Computed values

We ran r2SCAN ΔSCF on an O atom (of a hydroxyl; neighbours Ga at 1.84 Å (which has 4 O), Zn at 2.15 Å (4 O), In at 2.64 Å (5 O); H at 0.994 Å; 0.99 Å from the defect) at interstitial H (charge -1; as a hydroxyl; nearest metals Ga at 2.3 Å, Zn at 2.6 Å, Ga at 2.7 Å, Zn at 2.9 Å and Zn at 3.3 Å) in a-In–Ga–Zn–O with cation ratio In:Ga:Zn = 1:3:2 (remark: a learned potential made the glass; metals trap two of the electrons, and in HSE06 such forms are almost never as stable as charge +1; without the cell's charged background, about 0.2 eV higher per unit of positive charge) and found that its O 1s BE shift vs. mean O BE of the defect-free film is 0.43 eV.

When Ti_Si at the 30° Shockley partial in Si in #227 (Burgers vector 1/6⟨112⟩, line along ⟨110⟩, glide plane (111), core structure: glide set, with its core atoms paired along the line, one defect per 15.4 Å of line) is calculated with HSE06 on r2SCAN geometries (remark: the same calculation in r2SCAN missed its lab check), the defect–dislocation binding energy for q = 0, positive for attraction is 0.97 eV.

When an O atom (bonded to 2 In and 2 Ga; 2.55 Å from the defect) at an O vacancy holding two H (charge 0; as two H on metals; the missing O was bonded to 3 In and 1 Zn; nearest metals In at 1.8 Å, Zn at 2.0 Å, In at 2.2 Å, In at 2.6 Å and Ga at 3.5 Å) in InGaZnO₄ in the amorphous state is calculated with LAK on r2SCAN geometries (remark: such values missed their lab check; a learned potential made the glass; includes a lasting rearrangement of the glass), the ¹⁷O QCC (C_Q) is -0.91 MHz.

When GaAs in F-43m (in tension along [100], other stresses relaxed) is calculated with r²SCAN, the strain energy at 30% tensile strain is 499.2 meV/atom, the strain energy at 32.5% tensile strain is 566.2 meV/atom and the strain energy at 35% tensile strain is 631.3 meV/atom.

We ran HSE06 on interstitial Pt in alpha-quartz SiO2 in P3221 (charge -1, spin 1/2, about C1 symmetry, nucleus: O with 2 Si at 1.61 Å, 2.81 Å from the atom with the most spin) (remark: this charge is never the stable one) and found that its smallest-magnitude principal value of the ¹⁷O hyperfine tensor is -7.84 MHz, its ¹⁷O principal hyperfine coupling constant (middle by magnitude) is -8.00 MHz, its ¹⁷O principal hyperfine coupling constant (largest in magnitude) is -11.7 MHz and its core-polarization contribution to the ¹⁷O isotropic hyperfine coupling constant is 0.61 MHz.

When an In atom (with a share of the trapped electrons; neighbours O at 2.11, 2.18, 2.34 and 2.39 Å; nearest metal Ga at 2.70 Å; 2.01 Å from the defect) at an O vacancy (charge 0; the missing O was bonded to 3 In and 1 Ga; nearest metals Ga at 1.8 Å, In at 2.0 Å, In at 2.4 Å, In at 2.5 Å and Ga at 3.5 Å) in a-In–Ga–Zn–O with cation ratio In:Ga:Zn = 2:1:2 is calculated with HSE06 on r2SCAN geometries (remark: such values missed their lab check, which had only other elements; a learned potential made the glass), the ¹¹⁵In quadrupolar coupling constant C_Q is -326 MHz and the η_Q is 0.21.

We ran r2SCAN+rVV10 on the reaction [C4H7O]* + MoOCl4 → Cl* + [C4H7O]MoOCl3* at a full inhibitor layer of butanal (bound by butanal → C4H7O* + ½ H2; 5.9 per nm²) on clean molybdenum (110) surface (1.54 nm² supercell) (remark: not checked against measurements) and found that its E(adsorbed products) − E(separated reactants) is -0.06 eV.

When fcc Ir Σ9 (221)[11̄0] symmetrical tilt grain boundary with S impurity (solute on the Ir site 0.8 Å away from the interface plane, boundary area of 0.89 nm² per solute atom) is calculated with r²SCAN (remark: this method missed its lab check), the segregation energy from substitutional solution in bulk iridium (negative when the solute is bound) is -0.95 eV.

We ran r2SCAN+rVV10 on the reaction Si-CH3 + H2O → Si-OH + CH4 of one molecule with one Si-CH3 bond in a-SiC:H (42 at.% H, Si₄₀C₄₄H₆₀) (at one 1.88 Å bond picked for a low transition state, with the attacked Si bonded to 2 C and 2 Si, and the leaving C to 3 H and 1 Si at angles of 108°, 109° and 114° to the bond, before the molecule comes) (remark: the glass is a bond-switching model) and found that its Bader effective charge of the Si being attacked is 1.65 e and its Bader charge q(C) of the leaving atom is -0.69 e.

When (2,4-dimethylpentadienyl)(ethylcyclopentadienyl)ruthenium adsorbed on clean ruthenium (0001) surface (1.01 nm² supercell) is calculated with optB88-vdW//r2SCAN+rVV10 (remark: not checked against measurements; crowded by its periodic images; the adsorbed molecule has a nearly broken bond), the molecular adsorption energy (negative if bound) is -2.52 eV.

When polar orthorhombic (Pca21) Hf0.5Zr0.5O2 with Sn on 6.25% of the cation sites and uncompensated vacancies on 1.56% of the O sites (stress-free, one quasi-random Hf15Zr15Sn2O63 cell) is calculated with HSE06 on r2SCAN+rVV10 geometries (remark: not checked against measurements), the computed bandgap energy (counting any defect levels) is 3.65 eV.

We ran rev-vdW-DF2 on the reaction CH3C(CH2)OH* → CH3C(CH)OH* + H* on Ru/Si-terminated CsCl-type RuSi(110) (remark: not checked against measurements) and found that its reaction energy E_rxn, non-interacting separate adsorbates is 0.36 eV.

We ran r²SCAN on Rh_i in amorphous Al₂O₃ (charge state +3, averaged over the lowest-energy site in each cell) (remark: this method missed its lab check; a learned potential made the glass) and found that its nearest-neighbour distance from Rh is 1.96 Å.

When the third transition state in the aqueous oxidation of the Si-As bond of Si(OH)3-AsH2 (a cluster model of arsenic-doped silicon) by peracetic acid (3 further explicit waters, etchant at 1 mol/L, multistep oxidation; at this point: Si-As breaks) is calculated with B3LYP-D4/C-PCM, the Si–As distance to the leaving group is 2.677 Å and the unsigned wavenumber of the imaginary mode is 97 cm^-1.

We ran r2SCAN with semicore states on a Zn atom (bonded to 4 O at 1.92 to 2.03 Å) in a-In–Ga–Zn–O with cation ratio In:Ga:Zn = 5:1:6 (defect-free quenched configuration #2) (remark: such values missed their lab check; a learned potential made the glass) and found that its zinc-67 quadrupolar coupling C_Q is 28.4 MHz.

We ran PBEsol ΔSCF on HSE06 geometries on a Si atom (bonded to 3 O at 1.61 to 1.62 Å and 1 N at 1.69 Å; bonded to the added N; 5.2 Å into the amorphous SiO2 from the interface) at an O vacancy with added NH (charge 0; 6.3 Å into the amorphous SiO2 from the interface) in a stack of amorphous SiO2 on amorphous InGaZnO4 (model 2) (remark: atoms' shifts narrowly missed their lab check; one small model of the interface; the frozen core made Si's shifts 12% too large in test molecules) and found that its Si 2p binding energy shift relative to the average inside the defect-free amorphous SiO₂ is -0.39 eV, its Si 2p ΔBE (initial-state part, ref. mean BE inside a-SiO₂ without the defect) is -0.30 eV and its Si 2p final-state shift, referenced to the mean peak position in the interior of the pristine amorphous SiO₂ is -0.09 eV.

We ran HSE06-D3(BJ)//r2SCAN+rVV10 on the reaction O-H* + MoCl5 → O-MoCl4* + HCl at a full inhibitor layer of butyl(dimethylamino)dimethylsilane (bound by SiMe2(nBu)(NMe2) + H* → SiC6H15* + C2H7N; 2.7 per nm²), less one molecule per cell, on a-Al₂O₃ (7.2 OH/nm²) (1.11 nm² supercell) (remark: not checked against measurements; one patch of a glass that a learned potential made; the reference layer relaxed to a lower form; the separated products may be too high; the slab has a lower form) and found that its reaction energy from the separated reactants to the separated products is -0.92 eV.

When a Cl-for-S substitution in molybdenite (MoS₂) in #194 (2H polytype, at the measured lattice, charge +1, atom: S with 3 Mo at 2.40 Å, 3.1 Å from the defect) is calculated with r2SCAN ΔSCF (remark: such values missed their lab check, which had only other elements), the ΔE_B(S 2p) relative to the perfect crystal is 0.47 eV, the initial-state component of the sulfur 2p XPS chemical shift, referenced to the defect-free host is 0.47 eV and the ΔE_B(S 2p) due to final-state effects (vs. the pristine host) is 0.00 eV.

When the reaction BuNH2 → C4H10N* + H* (by N-H scission; BuNH2 = butylamine) on clean copper (111) surface (0.88 nm² supercell, gas pressure 10 Pa) is calculated with transition-state theory on optB88-vdW//r2SCAN+rVV10 (remark: r2SCAN+rVV10 missed its lab check on sticking probabilities; assumes that the H is carried off), the log10 of net reaction events per site per second at 150 °C, disregarding competing reactions is -5.4, the log10 of net reaction events per site per second at 250 °C, disregarding competing reactions is -4.3, the log10 of net reaction events per site per second at 350 °C, disregarding competing reactions is -3.6 and the log10 of net reaction events per site per second at 450 °C, disregarding competing reactions is -3.0.

We ran rev-vdW-DF2 on atomic Cl adsorbed on Ni-terminated δ-Ni2Si(100) (axes b < a < c) and found that its change in zero-point energy upon adsorption is 0.03 eV, its q_ads (Bader) is -0.48 e, its adsorption-induced work function change at a coverage of one adsorbate per 1.05 nm² is 0.28 eV and its largest harmonic frequency of the adsorbed species is 220 cm^-1.

When the reaction BH3* → BH2* + H* on Rh(111) precovered with 23.8 B per nm² (1.01 nm² cell) is calculated with harmonic transition-state theory on r2SCAN+rVV10//rev-vdW-DF2 (remark: the same calculation in rev-vdW-DF2 missed its lab check on clean surfaces' barriers; the layer has a lower arrangement that the search missed; the surface itself rearranges; counts from the reactant's rearranged layer; the top may be too high, as its layer is in a higher form than the reactant's; the slab's lower magnetic state isn't used), the log10 of the reactive sticking probability at 300 °C is 0.0.

We ran detailed balance with unit sticking on optB88-vdW//rev-vdW-DF2 on SiCl₂F₂ adsorbed on the Co/Si-terminated CoSi(100) surface (remark: the same calculation in rev-vdW-DF2 missed its lab check on binding energies; an adsorbed state has a lower form, perhaps behind a barrier) and found that its log10 k_des(200 °C) in s⁻¹ is 10.8, its log10 k_des(300 °C) in s⁻¹ is 11.7 and its log10 k_des(400 °C) in s⁻¹ is 12.3.

We ran HSE06-D3(BJ)//r2SCAN+rVV10 on the reaction SiH4 → SiH3* + H* on adsorbate-free Si₀.₅Ge₀.₅(100) with p(2×2) dimer buckling (1.22 nm² supercell) (remark: r2SCAN+rVV10 missed its lab check on barriers; a lower path may exist; one random arrangement of the alloy) and found that its E_TS − E_IS, with the adsorbed state as initial state (IS) is 0.48 eV and its E_TS − E(separated reactants) is -0.08 eV.

When a free-standing (100) slab of tetragonal (P42/nmc) ZrO₂ with 8 cation layers (indexed using lattice constants 3.6 × 3.6 × 5.2 Å, O-to-N exchange, 1 × (3 O out, 2 N in) per face per lateral cell of 37 Å²) is calculated with PBEsol on r2SCAN+rVV10 geometries (remark: not checked against measurements; it may have no barrier to the lower form; rough, as the bare film leaves this phase; only metastable), the formation energy from the clean slab per 2 N substituted for 3 O (NH₃ consumed, H₂O released, negative if exothermic) is 4.507 eV.

When the etch step (*N)3SiF + HF(g) + H2O(g) → (*N)2SiF2 + *NH + H2O(g) (HF breaking the Si-N back bond, with H2O as the proton's relay) on amorphous Si3N4 with 4.3 NH2 and 4.3 NH per nm² (at the Si that starts bonded to F at 1.61, N at 1.74, N at 1.74 and N at 1.75 Å, whose 1.74 Å bond breaks, 1.16 nm² cell) is calculated with transition-state theory on HSE06-D3(BJ)//r2SCAN+rVV10 (remark: r2SCAN+rVV10 missed its lab check on barriers; a lower path may exist; its edge-sharing tetrahedra may be unusually reactive; one patch of a glass that a learned potential made; one site of one small amorphous model; the surface is metastable, as it has a lower form), the base-10 logarithm of the first-order rate constant in s⁻¹ for reaction of the adsorbed reactant at 25 °C is -21.7, the base-10 logarithm of the first-order rate constant in s⁻¹ for reaction of the adsorbed reactant at 250 °C is -6.9 and the base-10 logarithm of the first-order rate constant in s⁻¹ for reaction of the adsorbed reactant at 600 °C is 1.0.

When a free-standing (100) nanofilm (thickness 1.79 nm) of NiSi₂ in #225 (13-layer slab, Si-terminated on both sides) is calculated with RPBE on rescaled r2SCAN geometries (remark: not checked against measurements), the formation energy per atom relative to the bulk compound at 0 K (chemical potential of excess atoms taken from silicon in the diamond structure) is 0.126 eV per atom and the E_excess/A_nominal at 0 K (surplus atoms vs. diamond Si) is 1.35 J m⁻².

We ran r²SCAN on Si substituting for Co at the coincidence interface of Si-terminated CoSi2(111) with Ti(0001) (one antisite atom per 0.86 nm², matched at 7:12 surface cells, rotated by 10.9°, Ti strained by -2.2% and -2.2%) (remark: not checked against measurements; an idealized interface, with no sites tried inside the Ti; the partner has distorted; the fracture surfaces are metastable; the host has moments that may be an artifact; the interface was relaxed in a higher electronic state; the conductor would break within itself first) and found that its surface segregation energy of an antisite defect in bulk CoSi₂ to the CoSi₂ fracture surface, negative if bound is -1.45 eV.

We ran PBE0-D3(BJ)//ωB97X-D3(BJ) on Fe(CO)₅ → Fe(CO)₄ + CO (gas phase) (remark: not checked against measurements; the double hybrid and the other functionals disagree; a ground state's spin is unsure) and found that its bond dissociation energy D_0 is 1.58 eV.

When cleavage through a sheet of interstitial H in the (10-10) plane of AlN in P63mc (wurtzite structure, 1.62 H per nm² or 1 per 4 primitive cells of the plane, neutral cell, cut between atomic planes 1.79 Å apart, with Al and N outermost on both sides) is calculated with r²SCAN (remark: on a k-mesh that may miss the band edges), the computed E_g (rigid opening δ = 0.25 Å) is 1.84 eV, the computed E_g (rigid opening δ = 0.45 Å) is 1.83 eV, the computed E_g (rigid opening δ = 0.65 Å) is 1.77 eV, the computed E_g (rigid opening δ = 0.9 Å) is 1.64 eV, the computed E_g (rigid opening δ = 1.4 Å) is 1.36 eV and the computed E_g (rigid opening δ = 2.2 Å) is 1.17 eV.

When an O atom (bonded to 2 Ga and 1 Zn; to 3 Ga and 1 Zn without the defect; 3.19 Å from the defect) at an O vacancy (charge 0; the missing O was bonded to 2 Ga and 2 Zn; nearest metals Zn at 1.6 Å, Ga at 1.6 Å, Zn at 2.2 Å, Ga at 2.3 Å and Ga at 3.2 Å) in amorphous GaZnO_x (Ga/Zn = 5/1) is calculated with r²SCAN (remark: not checked against measurements; a learned potential made the glass; with the core hole its sign may differ), the initial-state ΔBE(O 1s) vs. the O mean in the defect-free film is -0.36 eV and the defect-induced initial-state shift in the O 1s binding energy of the same atom is -0.45 eV.

When the aqueous cleavage of the Si-N bond of Si(NHSiH3)2(OH)-NHSiH3 (a cluster model of silicon nitride) by water (helped by NH4⁺) (extra explicit waters: 3, etchant: 1 M, mechanism: associative) is calculated with LC-ωPBE-D3(BJ)/SMD//B3LYP-D4 (remark: this method missed its lab check; ωB97M-V's Si-N barriers are far below those from measured etch rates), the Gibbs free energy barrier at 25 °C (largest rise from the reactants or any preceding minimum) is 88.7 kJ mol⁻¹ and the log10 of the per-bond transition state theory rate in s⁻¹ at 25 °C in 1 M etchant is -2.7.

We ran ωB97X-D3(BJ) on gaseous MoO2Cl(NEt2)⁻ (doublet, anion of: chloro(diethylamido)dioxomolybdenum) and found that its Mo–O distance (center to ligand) is 1.715 Å, its Mo-Cl internuclear distance is 2.384 Å, its Mo-N internuclear distance is 1.982 Å, its Cl–Mo–N interatomic angle is 96 degrees, its minimum bond angle θ(Cl–Mo–O) is 113 degrees and its largest Cl–Mo–O bond angle is 114 degrees.